compound	space group	system	theory	remark	work function [eV]
C	-	free-standing 2D crystal	PBEsol	-	4.41
WMo2S2Se4	-	neutral Mo vacancy (next to 4 S and 2 Se) in a sheet, 27-atom cell	LDA	doubtful	5.40
FeSe	-	P on the Se site (P_Se) in a sheet, 5.56% P	LDA	doubtful	4.60
Fe	-	thin (001)-oriented layer, about 7 Å thick, with Ti for the outermost Fe	RPBE	doubtful	4.09
TiW	#65	(010) surface, 13.7 Å film	optB88-vdW	-	4.75
HfTiVN3	#156	(11-20) surface, 6.1 Å film	PBE	doubtful	3.29
Ru2PAs	Pmc21	(010) surface, 13.0 Å film	vdW-DF-cx	-	3.97
HfWN2	#187	(11-20) surface, 7.3 Å film	PBE	-	3.01